Computed values

hydroxylated α-cristobalite SiO2(101) (4.9 OH/nm², single silanols), etch step (*O)3SiCl + H2O(g) → (*O)3Si(OH) + HCl(g) (H2O replacing Cl), 1.63 nm² cell / RPBE//r²SCAN+rVV10 (remark: r2SCAN+rVV10 missed its lab check on barriers; a higher saddle may lie on the way) / activation barrier (from the adsorbed state) 1.26 eV / transition-state energy (relative to the separated reactants) 0.86 eV / reverse barrier (from the adsorbed products) 1.14 eV
silicon (100) surface, 2×1 dimer reconstruction, with one hydrogen atom on each dimer atom, reaction Si-H* + Ru(PhEt)(Et-chd) → Si-Ru(PhEt)(Et-chd·H)* (Ru(PhEt)(Et-chd) = (1-ethyl-1,4-cyclohexadiene)(ethylbenzene)ruthenium), 1.18 nm² cell / r²SCAN+rVV10 (remark: this method missed its lab check on barriers; a lower path may exist; crowded by its periodic images) / activation barrier (from the adsorbed state) 1.37 eV / transition-state energy (relative to the separated reactants) 0.74 eV